Simulation summary

r²SCAN gives BaSrAuGe$_3$ [Fmmm] a nearest neighbours (Au–Ge) of 2.50 Å, a nearest neighbours (Ge–Ge) of 2.50 Å, a nearest neighbours (Ba–Ge) of 3.46 Å and a nearest neighbours (Sr–Ge) of 3.48 Å.
r2SCAN+rVV10 gives CsYTiS$_4$ [P2$_1$/m] a nearest neighbours (Ti–S) of 2.20 Å, a nearest neighbours (Y–S) of 2.77 Å and a nearest neighbours (Cs–S) of 3.36 Å.
r2SCAN+rVV10 gives Ba$_8$PdO$_2$ [C2/m] a nearest neighbours (Ba–O) of 2.43 Å and a nearest neighbours (Ba–Pd) of 3.12 Å.
r²SCAN predicts that MgAlO(AsO$_4$) [C2/c] has a nearest neighbours (As–O) of 1.69 Å, a nearest neighbours (Al–O) of 1.78 Å and a nearest neighbours (Mg–O) of 1.92 Å.
r2SCAN+rVV10 predicts that C12H14O4S [P21] has a nearest neighbours (H–O) of 0.98 Å, a nearest neighbours (C–H) of 1.08 Å, a nearest neighbours (C–O) of 1.21 Å, a nearest neighbours (C–C) of 1.39 Å and a nearest neighbours (O–S) of 1.50 Å.
r²SCAN predicts that Sc$_{13}$Ag$_2$ [P$\bar{1}$] has a nearest neighbours (Sc–Ag) of 2.83 Å and a nearest neighbours (Sc–Sc) of 3.04 Å.
r²SCAN gives Ti$_5$Ru$_4$Rh [P4/mmm] a nearest neighbours (Ti–Ru) of 2.63 Å and a nearest neighbours (Ti–Rh) of 2.68 Å.
r²SCAN gives Ca$_2$CoSi$_2$ [C2/m] a nearest neighbours (Co–Si) of 2.27 Å and a nearest neighbours (Ca–Si) of 2.90 Å.
r2SCAN+U predicts that TlMoF$_6$ [C2/m] has a nearest neighbours (Mo–F) of 1.88 Å and a nearest neighbours (Tl–F) of 2.91 Å.
r2SCAN+U+rVV10 gives Cs2VCl4 [I4/mmm] a nearest neighbours (V–Cl) of 2.51 Å and a nearest neighbours (Cs–Cl) of 3.45 Å.
r²SCAN gives ZrRuPtZn [F$\bar{4}$3m] a nearest neighbours (Ru–Zn) of 2.73 Å, a nearest neighbours (Zr–Pt) of 2.73 Å and a nearest neighbours (Zr–Ru) of 2.73 Å.
r²SCAN predicts that Ca$_2$MnRh$_4$Ge$_3$ [P$\bar{4}$m2] has a nearest neighbours (Rh–Ge) of 2.45 Å, a nearest neighbours (Mn–Rh) of 2.49 Å and a nearest neighbours (Ca–Rh) of 3.19 Å.